Computed values

When Hf3CN2 in P-3m1 (-2% uniaxial strain along [0001]) is calculated with DFT-LDA, the unit cell dimension a is 3.207 Å, the c-axis lattice parameter is 7.631 Å, the density ρ is 14.06 g/cc, the nearest-neighbor distance averaged over all atoms is 2.232 Å, the shortest center-to-vertex distance in the N coordination polyhedron is 2.223 Å and the maximum distance from N to its first-shell neighbors is 2.275 Å.

When PbZnSiS4 in R3m (-0.5% biaxial strain in the (0001) plane) is calculated with PBE+D3(BJ), the unit cell dimension a is 3.529 Å, the c-axis lattice parameter is 42.88 Å, the density ρ is 4.621 g/cc, the nearest-neighbor distance averaged over all atoms is 2.410 Å, the shortest center-to-vertex distance in the Zn coordination polyhedron is 2.230 Å and the maximum distance from Zn to its first-shell neighbors is 2.459 Å.

We ran GGA-PBE on Sn₂CdMgO₆ in R3, rhombohedral (at 4 GPa) and found that its unit cell dimension a is 5.418 Å, its c-axis lattice parameter is 14.42 Å, its density ρ is 6.390 g/cc, its nearest-neighbor distance averaged over all atoms is 2.077 Å, its shortest center-to-vertex distance in the Cd coordination polyhedron is 2.210 Å and its maximum distance from Cd to its first-shell neighbors is 2.495 Å.

We ran GGA-PBE on CsCdF2I in Pmmm (-0.5% biaxial strain in the (001) plane) and found that its unit cell dimension a is 4.073 Å, its b-axis length is 4.410 Å, its c-axis lattice parameter is 15.36 Å, its density ρ is 4.939 g/cc, its nearest-neighbor distance averaged over all atoms is 2.656 Å and its shortest center-to-vertex distance in the F coordination polyhedron is 2.268 Å.

We ran PBE+U on Mn₄Zn₃O₆F₆ in I4̄3m, cubic and found that its unit cell dimension a is 8.206 Å.

We ran GGA-PBE on AgAl in Pmmn and found that its unit cell dimension a is 3.090 Å, its b-axis length is 3.943 Å, its c-axis lattice parameter is 5.532 Å, its density ρ is 6.646 g/cc and its nearest-neighbor distance averaged over all atoms is 2.722 Å.

We ran GGA-PBE on Nb4AsP3 in Cm (+1.6% biaxial strain in the (100) plane) and found that its unit cell dimension a is 11.84 Å, its b-axis length is 3.415 Å, its c-axis lattice parameter is 6.898 Å, its density ρ is 6.715 g/cc, its nearest-neighbor distance averaged over all atoms is 2.561 Å and its shortest center-to-vertex distance in the P coordination polyhedron is 2.547 Å.

When BaSrTi2O6 in Pm (+1.6% biaxial strain in the (100) plane) is calculated with GGA-PBEsol, the unit cell dimension a is 3.899 Å, the b-axis length is 3.997 Å, the c-axis lattice parameter is 8.027 Å, the density ρ is 5.531 g/cc, the nearest-neighbor distance averaged over all atoms is 2.079 Å and the ε⊥ (normal to the (100) plane) is -1.477 %.

When Sn₃SeTe₂ in C2/m, monoclinic (-0.8% uniaxial strain along [010]) is calculated with r²SCAN, the unit cell dimension a is 7.668 Å, the b-axis length is 13.18 Å, the c-axis lattice parameter is 7.671 Å, the density ρ is 6.266 g/cc, the nearest-neighbor distance averaged over all atoms is 3.071 Å and the shortest center-to-vertex distance in the Sn coordination polyhedron is 3.031 Å.

When NiCoHfSi₂ in P4/nmm, tetragonal is calculated with GGA-PBEsol, the unit cell dimension a is 3.699 Å, the c-axis lattice parameter is 9.569 Å, the density ρ is 8.937 g/cc and the nearest-neighbor distance averaged over all atoms is 2.352 Å.

When 2H-copper aluminum dioxide in P6₃/mmc, hexagonal (-1% biaxial strain in the (0001) plane) is calculated with GGA-PBEsol, the unit cell dimension a is 2.821 Å, the c-axis lattice parameter is 11.32 Å, the density ρ is 5.214 g/cc, the nearest-neighbor distance averaged over all atoms is 1.867 Å, the shortest center-to-vertex distance in the Cu coordination polyhedron is 1.856 Å and the maximum distance from Cu to its first-shell neighbors is 1.856 Å. When unstrained CuAlO2 (delafossite, 2H, P63/mmc) is measured, a = 2.863, c = 11.314 Å. When unstrained CuAlO2 (rhombohedral, R-3m) is measured, the density is 5.104 g/cm³ (X-ray).

We ran PBE+D3(BJ) on TiMo2ReS8 in P3m1 (+2% biaxial strain in the (0001) plane) and found that its unit cell dimension a is 3.259 Å, its c-axis lattice parameter is 23.50 Å, its density ρ is 5.243 g/cc, its nearest-neighbor distance averaged over all atoms is 2.413 Å, its shortest center-to-vertex distance in the Re coordination polyhedron is 2.388 Å and its maximum distance from Re to its first-shell neighbors is 2.400 Å.

We ran GGA-PBEsol on silicon(IV) oxide in P1, triclinic (-2% biaxial strain in the (001) plane) and found that its unit cell dimension a is 4.839 Å, its b-axis length is 6.968 Å, its c-axis lattice parameter is 7.224 Å, its density ρ is 1.971 g/cc, its nearest-neighbor distance averaged over all atoms is 1.619 Å and its shortest center-to-vertex distance in the O coordination polyhedron is 1.606 Å. In the lab, unstrained SiO2 (α-tridymite, triclinic (pseudo-orthorhombic), P1) shows a density of 2.281 g/cm³.

We ran GGA-PBEsol on ZnMgLi₄SiGeO₈ in Pm, monoclinic (at 3 GPa) and found that its unit cell dimension a is 4.908 Å, its b-axis length is 6.146 Å, its c-axis lattice parameter is 5.370 Å, its density ρ is 3.548 g/cc, its nearest-neighbor distance averaged over all atoms is 1.784 Å and its shortest center-to-vertex distance in the Ge coordination polyhedron is 1.755 Å.

We ran PBE+U on Re₂Cr₂O₉ in Fdd2, orthorhombic and found that its unit cell dimension a is 6.904 Å, its b-axis length is 28.05 Å and its c-axis lattice parameter is 6.639 Å.

We ran GGA-PBE on AlGaN₂ in P3m1, trigonal and found that its unit cell dimension a is 3.172 Å, its c-axis lattice parameter is 15.42 Å, its density ρ is 4.624 g/cc, its nearest-neighbor distance averaged over all atoms is 1.924 Å, its shortest center-to-vertex distance in the Ga coordination polyhedron is 1.947 Å and its maximum distance from Ga to its first-shell neighbors is 1.986 Å.

We ran r2SCAN+D3(BJ) on MoWS₄ in Cm, monoclinic (-1.2% biaxial strain in the (100) plane) and found that its unit cell dimension a is 15.35 Å, its b-axis length is 3.133 Å, its c-axis lattice parameter is 10.86 Å, its density ρ is 6.428 g/cc, its nearest-neighbor distance averaged over all atoms is 2.392 Å and its shortest center-to-vertex distance in the Mo coordination polyhedron is 2.390 Å.

When Cs2AgSbCl6 in I4/mmm is calculated with GGA-PBEsol, the unit cell dimension a is 7.474 Å, the c-axis lattice parameter is 10.56 Å, the density ρ is 3.987 g/cc and the nearest-neighbor distance averaged over all atoms is 2.858 Å.

When TiTaC2 in R-3m (+2% uniaxial strain along [0001]) is calculated with GGA-PBEsol, the unit cell dimension a is 3.083 Å, the c-axis lattice parameter is 15.42 Å, the density ρ is 9.923 g/cc, the nearest-neighbor distance averaged over all atoms is 2.189 Å, the shortest center-to-vertex distance in the Ta coordination polyhedron is 2.208 Å and the maximum distance from Ta to its first-shell neighbors is 2.208 Å.

When TaW3Ag in Cm (at 7.5 GPa) is calculated with r²SCAN, the unit cell dimension a is 13.23 Å, the b-axis length is 4.540 Å, the c-axis lattice parameter is 2.693 Å, the density ρ is 17.40 g/cc, the nearest-neighbor distance averaged over all atoms is 2.693 Å and the shortest center-to-vertex distance in the Ag coordination polyhedron is 2.693 Å.

We ran GGA-PBE on BiHfSrKO₆ in F4̄3m, cubic (+0.75% biaxial strain in the (111) plane) and found that its unit cell dimension a is 8.376 Å, its density ρ is 6.899 g/cc, its nearest-neighbor distance averaged over all atoms is 2.247 Å, its shortest center-to-vertex distance in the Sr coordination polyhedron is 2.905 Å, its maximum distance from Sr to its first-shell neighbors is 2.992 Å and its ε⊥ (normal to the (111) plane) is -0.560 %.

We ran GGA-PBEsol on Cu₂La₂SrO₆ in I4/mmm, tetragonal and found that its unit cell dimension a is 3.823 Å, its c-axis lattice parameter is 19.69 Å, its density ρ is 6.791 g/cc and its nearest-neighbor distance averaged over all atoms is 2.117 Å. Measurements on it find a = 3.865 Å (tetragonal).

We ran PBE+U on Ni2SO6 in P42/mnm and found that its unit cell dimension a is 4.469 Å and its c-axis lattice parameter is 8.504 Å.

We ran PBE+D3(BJ) on Bi4SSeTe4 in C2/m and found that its unit cell dimension a is 19.90 Å, its b-axis length is 4.272 Å, its c-axis lattice parameter is 7.396 Å, its density ρ is 7.757 g/cc, its nearest-neighbor distance averaged over all atoms is 3.031 Å and its cell angle beta (conventional cell) is 97.14 degrees.